Calculations on tetragonal CsRbCa$_{2}$P$_{2}$ (P4mm) with PBEsol yield a hole eff. mass (directional harmonic avg.) of 0.782 m_e, an arithmetic mean of the Voigt and Reuss shear moduli of 11.92 GPa, a VRH-averaged elastic modulus E of 30.78 GPa, a c$_{11}$ of 50.91 GPa and a c$_{12}$ of 7.22 GPa. With N12, we obtain for trigonal Sn$_{2}$Ge$_{9}$Si (P3m1) a ΔH$_{f}$ of 0.06 eV per atom. With PET-OMAD-S (machine-learned potential), we obtain for zinc-blende MgSe (F-43m) (+2.4% biaxial strain in the (001) plane, other dimensions held) a strain energy of 8.434 meV per atom and a mean in-plane stress (negative in compression) of 2.083 GPa. With HSE06, we obtain for orthorhombic Mg$_{2}$Zn$_{2}$STe$_{3}$ (Pmm2) a ΔH$_{f}$ of -0.89 eV per atom.